First-principles data

r2SCAN+U run on LTT Pr₂NiO₄ (remark: 4f moments left out) finished: magnetization M = 0.00 μB per atom
r2SCAN+rVV10 run on monoclinic Rb₂HgS₂ (space group C2/m) finished: magnetization M = 0.00 μB per atom
DFT (r2SCAN) run on OsNbO2(PO4)2 (space group P-1) finished: magnetization M = 0.00 μB per atom
DFT (r2SCAN) run on hexagonal SrAuSn (space group P6₃/mmc) finished: magnetization M = 0.18 μB per atom